DFT results

amorphous Si3N4 with 4.3 NH2 and 4.3 NH per nm², surface N atom (bonded to H and Si, and to Si of the adsorbate; 0.2 Å below the adsorbate-free surface's top heavy atom) beside reacted SiF4 (split into F3Si (on N) and F (on Si)), coverage 0.86 per nm² by r²SCAN on r²SCAN+rVV10 geometries (remark: one small patch, and a learned potential made the glass; the surface is metastable, as it has a lower form; other products may be lower) → Bader atomic charge q(N) in the electronic ground state -1.99 e, Bader charge on core-ionised N, counting the hole's positive charge -1.57 e